With r2SCAN + one-dimensional multiphonon theory with HSE06 coupling, we obtain for a Sn atom occupying a Hf lattice site adjacent to a vacant O site in monoclinic HfO2 (O site with 3 Hf ligands, mean bond length 2.08 Å, net spin moment 0 μB when the charge is +2 and 1 μB when it is +1, metastable geometry at charge +1) (remark: one charge is never the lowest (negative U); near or past the s-wave limit, so it only shows fast capture; such values missed their lab check badly, and real capture can be far faster) a direct multiphonon capture cross-section at 300 K (electron capture at charge +2) of 1.5e-13 cm².